H2O (space group C2221) | r²SCAN+rVV10 | average Bader volume of H: 1.5 Å3 | average Bader volume of O: 18.6 Å3
Ca3Ge2P4 (space group P21/c) | r2SCAN meta-GGA | average Bader volume of Ca: 14.1 Å3 | average Bader volume of Ge: 16.7 Å3 | average Bader volume of P: 32.1 Å3
Ga3Ni5 (space group Pbam, no. 55) | r2SCAN meta-GGA | average Bader volume of Ni: 11.5 Å3 | average Bader volume of Ga: 11.4 Å3
MnCl2·2H2O (space group C2/m, no. 12) | r²SCAN+U+rVV10 | average Bader volume of Mn: 10.7 Å3 | average Bader volume of O: 17.9 Å3 | average Bader volume of H: 2.1 Å3 | average Bader volume of Cl: 29.5 Å3
Y4PSe3 (space group Cmmm, no. 65) | r2SCAN meta-GGA | average Bader volume of Y: 15.9 Å3 | average Bader volume of P: 30.7 Å3 | average Bader volume of Se: 32.0 Å3
AlAu2LaGe (space group P4/nmm, no. 129) | r2SCAN meta-GGA | average Bader volume of La: 22.2 Å3 | average Bader volume of Au: 27.6 Å3 | average Bader volume of Al: 8.8 Å3 | average Bader volume of Ge: 17.9 Å3
Ni5SiP (space group P4/mmm) | r2SCAN meta-GGA | average Bader volume of Ni: 10.5 Å3 | average Bader volume of Si: 11.3 Å3 | average Bader volume of P: 12.5 Å3
Al8Si (space group I4/mmm, no. 139) | r2SCAN meta-GGA | average Bader volume of Al: 14.7 Å3 | average Bader volume of Si: 22.9 Å3
Zn2SiO4-III (space group Pnma) | r2SCAN meta-GGA | average Bader volume of Zn: 10.6 Å3 | average Bader volume of Si: 2.8 Å3 | average Bader volume of O: 15.6 Å3
Y2Au3Al4Sn (space group P-4m2) | r2SCAN meta-GGA | average Bader volume of Y: 16.9 Å3 | average Bader volume of Au: 34.1 Å3 | average Bader volume of Al: 9.3 Å3 | average Bader volume of Sn: 27.7 Å3
Gd2Fe3Si5 (space group P4/mnc) | r2SCAN meta-GGA | average Bader volume of Gd: 16.0 Å3 | average Bader volume of Fe: 12.8 Å3 | average Bader volume of Si: 15.6 Å3
barium zinc oxysulfide (BaZnOS) (space group P3m1, no. 156) | r2SCAN meta-GGA | average Bader volume of Ba: 25.8 Å3 | average Bader volume of Zn: 13.7 Å3 | average Bader volume of O: 16.4 Å3 | average Bader volume of S: 29.9 Å3
Sc2Ir3Ga (space group P-3m1) | r2SCAN meta-GGA | average Bader volume of Sc: 9.0 Å3 | average Bader volume of Ir: 21.2 Å3 | average Bader volume of Ga: 11.5 Å3
AcYNa2F8 (space group I-4m2, no. 119) | r2SCAN meta-GGA | average Bader volume of Na: 8.6 Å3 | average Bader volume of Y: 12.1 Å3 | average Bader volume of Ac: 20.9 Å3 | average Bader volume of F: 15.6 Å3
WLaB4 (space group Pbam, no. 55) | r2SCAN meta-GGA | average Bader volume of La: 17.7 Å3 | average Bader volume of W: 14.2 Å3 | average Bader volume of B: 9.4 Å3
gibbsite Al(OH)3 (space group P21/c) | r²SCAN+rVV10 | average Bader volume of Al: 3.2 Å3 | average Bader volume of O: 13.7 Å3 | average Bader volume of H: 1.9 Å3
Al3Ir2Ba2 (space group C2/m, no. 12) | r2SCAN meta-GGA | average Bader volume of Ba: 27.8 Å3 | average Bader volume of Ir: 35.9 Å3 | average Bader volume of Al: 12.2 Å3
Mn5S6 (space group P-31c, no. 163) | r2SCAN meta-GGA | average Bader volume of Mn: 10.6 Å3 | average Bader volume of S: 23.6 Å3
ordered RbI0.375Br0.125Cl0.5 (space group R-3m, no. 166) | r²SCAN+rVV10 | average Bader volume of Rb: 29.7 Å3 | average Bader volume of I: 60.6 Å3 | average Bader volume of Br: 50.7 Å3 | average Bader volume of Cl: 41.4 Å3
Sr8CoFe7O24 (space group Pm-3m) | r²SCAN+U | average Bader volume of Sr: 15.0 Å3 | average Bader volume of Co: 6.9 Å3 | average Bader volume of Fe: 6.6 Å3 | average Bader volume of O: 11.8 Å3
Au2AsP2 (space group C2/m, no. 12) | r2SCAN meta-GGA | average Bader volume of Au: 22.5 Å3 | average Bader volume of As: 20.2 Å3 | average Bader volume of P: 17.6 Å3
Hg2PbFr3F9 (space group P-3m1, no. 164) | r2SCAN meta-GGA | average Bader volume of Fr: 37.7 Å3 | average Bader volume of Pb: 20.3 Å3 | average Bader volume of Hg: 17.9 Å3 | average Bader volume of F: 15.6 Å3
In8Au3Sr3 (space group Immm, no. 71) | r2SCAN meta-GGA | average Bader volume of Sr: 20.5 Å3 | average Bader volume of Au: 28.6 Å3 | average Bader volume of In: 27.4 Å3
Sn2Al3ZnY3 (space group P-62m, no. 189) | r2SCAN meta-GGA | average Bader volume of Y: 16.9 Å3 | average Bader volume of Zn: 22.3 Å3 | average Bader volume of Al: 18.5 Å3 | average Bader volume of Sn: 35.4 Å3